Simulation summary

[PET-OMat-S (machine-learned potential)] KSrSb (101̄0) in No. 194, 5.0-Å-thick slab: surface energy = 0.72 J/m2
[TASK] CaWO₄ (calcium tungstate) in No. 141, (100) face, 7.4-Å-thick slab: ionization energy = 7.88 eV
[MS2] CaAg₂GeF₈ in No. 65, neutral antisite germanium on the silver sublattice, calculated in a cell of 24 atoms: net spin moment of the cell = 1 μB, largest spin moment on one atom = 0.345 μB
[r2SCAN+D4] ordered Ba₀.₂Sr₀.₈O in No. 12 (remark: doubtful): mean electron effective mass = 0.53 m_e
[DFT (r2SCAN)] NiAu₄Cu₅ (110) in No. 123, 6.2-Å-thick slab: surface energy = 1.44 J/m2
[DFT (r2SCAN)] Cs2NiBrCl5 in I4mm, I substituting for Cl (site 1 of 2), 5% I: onset of strong absorption (10 per μm) = 1.267 eV, extinction coefficient at 589 nm = 0.562, refractive index at 193 nm = 1.796, extinction coefficient at 193 nm = 0.003
[DFT-PBEsol] Rb₂NaHoF₆ in No. 87: largest spin moment on one atom = 3.858 μB
[DFT-PBEsol] Ba₂SiS₄ (barium thiosilicate) in No. 40: mean electron effective mass = 0.87 m_e